DFT results

We ran DFT (r2SCAN) on Ruddlesden–Popper TiLaNaO4 and found that its r2SCAN electronic dielectric constant is 4.22.
Experiment gives Bi2Se3 (R-3m) a density of 7.51 g/cm³ (298 K) and a cohesive energy of 2.62 eV per atom (heats of formation). When monoclinic Bi2Se3 in C2/m, no. 12 is calculated with r2SCAN+rVV10, the calculated density is 7.53 g/cm3, the ΔE vs. competing phases is 62 meV per atom and the energy of cohesion is 3.00 eV atom⁻¹.
We ran DFT (r2SCAN) on Y5Sn4 in Cmce and found that its net magnetization is 0.00 μB/atom.
When orthorhombic Sn2NiY3 in Pnma, no. 62 is calculated with r2SCAN+rVV10, the G is 38 GPa and the tensile modulus is 97 GPa.
When rhombohedral TaZr2C in R-3m, no. 166 is calculated with DFT (r2SCAN), the net magnetization is 0.00 μB/atom.
When HfZr3N2 in Amm2 is calculated with DFT (r2SCAN), the net magnetization is 0.00 μB/atom.
We ran HSEsol on orthorhombic TlBrCl in Fmm2, no. 42 and found that its clamped-ion dielectric permittivity ε(∞) is 3.48, its minimum optical phonon frequency at q = 0 is 23 cm^-1 and its highest optical phonon frequency for q → 0 including the nonanalytic term is 295 cm^-1.
Experiment gives SiO2 (quartz, P3121) a linear thermal expansion coefficient of 7.8 10⁻⁶/K (along c, 298 K). We ran a learned potential, quasi-harmonic to first order, on a structure that the potential relaxed and DFT didn't on trigonal SiO2 in P3121, no. 152 and found that its thermal expansion coefficient along the c axis at room temperature from a machine-learned potential is 5.7 ppm/K.
When Gd2SnSe5 in Pbam is calculated with r2SCAN+rVV10, the volume per atom is 24.1 Å³/atom.
When HgGaSbTe in R3m is calculated with hybrid DFT (HSE06), the formation energy from the elements is -0.26 eV atom⁻¹.
When InGa2AlO6 in P-1 is calculated with DFT (r2SCAN), the formation energy from the elements is -2.31 eV atom⁻¹.
We ran DFT (r2SCAN) on orthorhombic Sn3SrSe4(021) in Cmmm, no. 65 and found that its surface energy σ is 0.21 J/m2.
We ran r2SCANh, of the electrons alone, at long wavelengths on rhombohedral Bi6O8S in R-3, no. 148 and found that its double refraction is 0.029 and its index of refraction is 2.407.
We ran DFT (r2SCAN) on rhombohedral MgCa3Te4 in R-3m, no. 166 and found that its G is 26 GPa and its tensile modulus is 65 GPa.
When orthorhombic Mn2SmO5 in Pbam, no. 55 is calculated with DFT (r2SCAN), the G is 88 GPa and the tensile modulus is 228 GPa.
When tetragonal AlGaCu2Se4 in I-4, no. 82 is calculated with hybrid DFT (HSE06), the calculated smallest direct gap is 1.83 eV.